Calculated properties

1. CoTe [No. 194]: DFT-PBE lowest optical phonon frequency at Γ (imaginary shown as negative) 115.0 cm-1